DFT results

r²SCAN+rVV10 run on BaIn2Te2S2 [No. 66] finished: band centre from the valence band top (filled shells, Te 5s) = -10.11 eV, electrons per atom (filled shells, Te 5p) = 4.6, band centre from the valence band top (filled shells, Te 5p) = -1.48 eV, electrons per atom (filled shells, S 3p) = 4.9, band centre from the valence band top (filled shells, S 3p) = -1.88 eV
r2SCAN meta-GGA run on Mg2WPt9 [No. 123] finished: resistivity times mean free path along worst axis = 30.0 ×10⁻¹⁶ Ω m²
r2SCAN meta-GGA run on Ta4Mo [No. 87] finished: states at Fermi level with spin-orbit coupling = 1.04 per eV per atom
r2SCAN meta-GGA run on TlCu3S2 [C2/m] finished: mean Bader charge (Tl) = 0.61 e, mean Bader charge (Cu) = 0.40 e, mean Bader charge (S) = -0.90 e
r²SCAN+U+rVV10 run on ordered Cs0.5K0.5MnBr3 [No. 15] finished: mean Bader basin volume (Cs) = 39.5 Å³, mean Bader basin volume (K) = 21.1 Å³, mean Bader basin volume (Mn) = 15.4 Å³, mean Bader basin volume (Br) = 44.0 Å³
r2SCAN meta-GGA run on Ba3Al2Ge4 [C2/m] finished: permittivity at 633 nm (ε1) = 9.3, permittivity at 633 nm (ε2) = 17
r²SCAN+rVV10 run on Ta2WTe4Se2 [No. 156] finished: mean Bader basin volume (Ta) = 15.6 Å³, mean Bader basin volume (W) = 15.8 Å³, mean Bader basin volume (Te) = 32.3 Å³, mean Bader basin volume (Se) = 28.1 Å³
r2SCAN meta-GGA run on CeAm2O6 [No. 164] finished: mean Bader charge (Ce) = 2.39 e, mean Bader charge (Am) = 2.36 e, mean Bader charge (O) = -1.18 e
r2SCAN meta-GGA run on Sc2Fe2Ge2C [No. 12] finished: field gradient Vzz (Sc) = 1.37 ×10²¹ V/m², field gradient's asymmetry (Sc) = 0.93, quadrupole coupling size (Sc) = 7.31 MHz, highest NQR line (Sc) = 1.42 MHz, field gradient Vzz (Fe) = -5.26 ×10²¹ V/m², field gradient's asymmetry (Fe) = 0.38
r²SCAN+U run on K2Mn3V2O8(OH)2 [No. 12] finished: shear modulus = 28.5 GPa, Young's modulus = 74.8 GPa, Poisson ratio = 0.31, density = 3.48 g/cm³, hydrostatic bulk modulus = 64.8 GPa, universal anisotropy index = 0.69
r²SCAN+rVV10 run on Tl2UZr2Se6 [No. 12] finished: field gradient Vzz (Tl) = -7.31 ×10²¹ V/m², field gradient's asymmetry (Tl) = 0.17, field gradient Vzz (Zr) = -2.20 ×10²¹ V/m², field gradient's asymmetry (Zr) = 0.28, quadrupole coupling size (Zr) = 9.37 MHz, highest NQR line (Zr) = 2.77 MHz
r2SCAN meta-GGA run on La8CoNi2Ru [No. 10] finished: reflectance (450 nm) = 52 %, reflectance (550 nm) = 53 %, reflectance (633 nm) = 52 %, reflectance (650 nm) = 52 %
r²SCAN+rVV10 run on RaMn2As2 [I4/mmm] finished: sizes of spin moments (with spin-orbit coupling, Mn) = 3.94 μB
r2SCAN meta-GGA run on MgTaFe4 [No. 216] finished: volume = 13.3 Å³/atom
r2SCAN meta-GGA run on Pr2MgPtO6 [No. 14] finished: field gradient Vzz (Mg) = -0.21 ×10²¹ V/m², field gradient's asymmetry (Mg) = 0.55, quadrupole coupling size (Mg) = 0.987 MHz, highest NQR line (Mg) = 0.281 MHz
r2SCAN meta-GGA run on WNi2Rh6 [No. 12] finished: magnetisation = 0.13 T, spin polarisation at Fermi level = -4 %
r2SCAN meta-GGA run on Pb2SiO4 [No. 2] finished: elastic constant (C45) = -6.6 GPa, elastic constant (C46) = -1.2 GPa, elastic constant (C56) = -0.3 GPa
r2SCAN meta-GGA run on Pd4Pt5Zn2 [No. 12] finished: mean Bader charge (Pd) = -0.02 e, mean Bader charge (Pt) = -0.24 e, mean Bader charge (Zn) = 0.64 e
r2SCAN meta-GGA run on Mg2PdSn2 [C2/m] finished: resistivity times mean free path along worst axis = 30.7 ×10⁻¹⁶ Ω m²
r2SCAN meta-GGA run on CoIrAs6 [C2/m] finished: states at the Fermi level = 0.002 per eV per atom
r2SCAN meta-GGA run on CaY3Pt4 [No. 6] finished: unscreened plasma energy of free electrons = 3.55 eV, least unscreened plasma energy over polarisations = 3.07 eV, lowest plasmon = 10.90 eV, sunlight absorbed by an opaque piece = 46 %, daylight through a 10 nm film = 31 %, width of hyperbolic range = 0.00 eV
r²SCAN+rVV10 run on Ca6Se5 [C2/m] finished: elastic constant (C44) = 36.1 GPa, elastic constant (C55) = 36.8 GPa, elastic constant (C66) = 31.2 GPa, elastic constant (C15) = -7.2 GPa, elastic constant (C25) = 6.8 GPa, elastic constant (C35) = 0.1 GPa
r²SCAN shifted to the HSE06 gap run on Na2DyBiS4 [No. 10] (remark: 4f levels left out) finished: onset of direct absorption at 1 per μm = 3.05 eV, computed onset above band gap = 0.32 eV, onset of direct absorption at 10 per μm = 3.60 eV, direct absorption at 589 nm = 0.00 per μm, efficiency of an ideal solar cell 0.5 μm thick by direct absorption = 4.0 %
r2SCAN meta-GGA run on Zr2V2C3 [No. 12] finished: electrons per atom (filled shells, Zr 4d) = 2.9, electrons per atom (filled shells, V 3d) = 3.8, band centre from the Fermi level (filled shells, V 3d) = -2.74 eV, electrons per atom (filled shells, C 2p) = 3.3, band centre from the Fermi level (filled shells, C 2p) = -3.83 eV
r²SCAN shifted to the HSE06 gap run on Pa6NpN12 [No. 148] finished: onset of direct absorption at 1 per μm = 2.91 eV, computed onset above band gap = 0.10 eV, onset of direct absorption at 10 per μm = 3.25 eV, direct absorption at 589 nm = 0.00 per μm, efficiency of an ideal solar cell 0.5 μm thick by direct absorption = 4.6 %
r2SCAN meta-GGA run on LaCu2Al [R-3m] finished: states at the Fermi level per eV per atom of its element (La 5d) = 1.35, states at the Fermi level per eV per atom of its element (La 4f) = 0.088, states at the Fermi level per eV per atom of its element (Cu 3d) = 0.10, states at the Fermi level per eV per atom of its element (Al 3p) = 0.69
r2SCAN meta-GGA run on BeO [I4/m] finished: energy of formation = -2.87 eV/atom; vs experimental value: BeO (P63mc): formation enthalpy = -142 kcal/mol
r2SCAN meta-GGA run on AgNbF6 [R-3] finished: elastic constant (C11) = 18.2 GPa, elastic constant (C12) = 3.6 GPa, elastic constant (C13) = 10.4 GPa, elastic constant (C33) = 18.8 GPa, elastic constant (C44) = 11.1 GPa, elastic constant (C14) = -5.9 GPa
r2SCAN meta-GGA run on Ca2TiPd3Sb4 [No. 115] finished: field gradient Vzz (Ca) = 0.64 ×10²¹ V/m², field gradient's asymmetry (Ca) = 0.64, quadrupole coupling size (Ca) = 0.633 MHz, highest NQR line (Ca) = 0.130 MHz
r2SCAN meta-GGA run on ScMgNiPd [F-43m] finished: nearest neighbours (Mg–Ni) = 2.74 Å, nearest neighbours (Sc–Ni) = 2.74 Å, nearest neighbours (Sc–Pd) = 2.74 Å
r2SCAN meta-GGA run on BaNb2F11 [No. 72] finished: density = 3.74 g/cm³
r2SCAN meta-GGA run on Sc2PdPt [No. 123] finished: computed band gap with spin-orbit coupling = 0.00 eV